DFT results

* antiperovskite Mn$_3$GaC, ferromagnetic order: BLYP N(E) within ~0.4 eV of E$_F$ 0.869 states/eV per atom, spin polarisation of the electronic states near the Fermi level -29.91 %, largest atomic spin magnetic moment 1.315 μB [expt.: Mn3GaC (cubic, Pm-3m): ordered moment = 1.8 μB (for Mn, 4.2 K)]
* HfMoSi$_2$ [Pmm2]: DFT-PBE N(E) within ~0.2 eV of E$_F$ 0.451 states/eV per atom, average Fermi velocity 5.412 10⁵ m/s
* Ba$_2$TiRuO$_6$ [Fm-3m]: SevenNet-l3i5 (machine-learned potential) cell volume per atom 13.2 Å³ per atom
* CaGa$_2$P$_2$ [P6$_3$/mmc], +2.4% (0001) biaxial strain: PBE+D3 (remark: without LO-TO splitting) maximum zone-center phonon frequency (no LO-TO splitting) 311 cm-1
* InGaSe2 [R3m]: r2SCAN+D4 m$_e$* 0.11 m0
* GdLaSi$_4$ [I-4m2]: DFT (LDA) net magnetic moment μ 1.13 μ_B/atom
* Na$_3$LiI$_4$ [P-43m]: PW91 computed band-gap energy 3.87 eV
* SiSSe [P3m1], [1-100]–[0001] shear strain: +1.5%: PBE+D3(BJ) ⟨d$_{NN}$⟩ 2.371 angstrom, min. Se–1NN distance 2.428 angstrom, longest center-to-vertex distance in the Se coordination polyhedron 2.431 angstrom